When electrons in CaHfSiO₅ [C2/c] is calculated with r2SCAN+SOC, the maximum PF/τ at room temperature is 4.9 ×10¹⁰ W/(m K² s), the maximum PF/τ at 600 K is 16 ×10¹⁰ W/(m K² s) and the maximum PF/τ at 900 K is 26 ×10¹⁰ W/(m K² s).
We ran r2SCAN+U on Pb₂MnWO₆ (lead manganese tungstate) [Fm3̄m] and found that its heat of formation is -1.8 eV atom⁻¹.